crystal; symmetry; functional; result
monoclinic CrBr2·2H2O; #12; r²SCAN+U+rVV10 shifted to the HSE06 gap; "zero-frequency electronic refractive index 1.76; ion-clamped dielectric constant 3.11; real refractive index (589 nm) 1.80; long-wavelength birefringence 0.127; birefringence (λ = 589 nm) 0.148; constringence 23"
monoclinic AgCoSe4; #10; r2SCAN; net magnetic moment μ 0.00 μB/atom
Ba2In7Ga; P-4m2; r2SCAN; formation energy from the elements -0.50 eV/atom
C21H21ClSn; R3; r²SCAN+rVV10; "average Bader volume per Sn atom 17.3 Å³; average Bader volume per C atom 11.7 Å³; average Bader volume per H atom 7.0 Å³; average Bader volume per Cl atom 35.1 Å³"
hexagonal Sc2VB6; #191; r2SCAN; net magnetic moment μ 0.00 μB/atom
tetragonal LaRhC2; #76; r2SCAN; "Bader partial charge averaged over La sites 1.75 e; Bader partial charge averaged over Rh sites -0.18 e; Bader partial charge averaged over C sites -0.78 e"
monoclinic CaSbF5; #9; r2SCAN; "nearest-neighbour bond length d(Sb–F) 1.99 Å; nearest-neighbour bond length d(Ca–F) 2.23 Å"
triclinic C10H10ClCrNO3; #2; r²SCAN+rVV10 shifted to the HSE06 gap; "zero-frequency electronic refractive index 1.90; ion-clamped dielectric constant 3.60; real refractive index (589 nm) 1.98; long-wavelength birefringence 0.448; birefringence (λ = 589 nm) 0.527; constringence 13"